Simulation summary

| Crystal | Case | Method | Remark | Result |
|---|---|---|---|---|
| gaseous AlMe2(nBu) | name: butyldimethylaluminium | r²SCAN-D4//ωB97X-D3(BJ) | not checked against measurements; the ion is at best metastable | adiabatic electron affinity EA_ad 0.12 eV; VDE of the anion 0.83 eV |
| R-stacked bilayer BN switching from Ab Bc to Ab Ca stacking by interlayer sliding | under a vertical pressure of 1 GPa, sites lettered from the bottom, anions in capitals | r²SCAN+rVV10 | not checked against measurements | energy per unit length of a shear soliton (FK model) 0.852 eV/nm; tensile domain wall energy γDW from the Frenkel-Kontorova model 1.357 eV/nm; width of a tensile domain wall in the Frenkel–Kontorova model 9.60 nm |
| amorphous Si3N4 film surface with NH2 and NH site densities of 4.3 and 4.3 nm⁻², respectively | reaction MoOF4 → MoOF3* + F* at a full inhibitor layer of acetylacetone (enol) (bound by Hacac + NH2* → C5H7O2* + NH3; 3.4 per nm²), less one molecule per cell,, 1.16 nm² cell | r²SCAN+rVV10 | not checked against measurements; an unconfirmed saddle; its edge-sharing tetrahedra may be unusually reactive; one patch of a glass that a learned potential made; other bonds change too; the slab has a lower form | ETS relative to the separated reactants 0.60 eV; energy barrier with respect to the adsorbed state 1.91 eV; ΔETS = ETS(with inhibitor) − ETS(without inhibitor), best site on each surface 1.06 eV |
| substrate-free HfO2 film 6 cation layers thick, cut parallel to the (100) plane of the non-polar Pbcn crystal | indexed on a 4.9 × 5.7 × 5.2 Å cell, with 1 HF taken up on each face per 30 Å² cell | one-shot HSE06 on r²SCAN+rVV10 orbitals and geometries | this method missed its lab check; sensitive to the arrangement of H; the k-mesh can miss a band edge | IP (bulk VBM, average of both sides) 9.11 eV |